Simulation summary

WMo3Se4S4 [P3m1] | r2SCAN+rVV10 | shear modulus G: 38.4 GPa | Young's modulus: 93.3 GPa | Poisson's ratio ν: 0.21 | theoretical density: 6.56 g cm⁻³ | hydrostatic bulk modulus: 40.0 GPa | universal anisotropy factor A_U: 4.8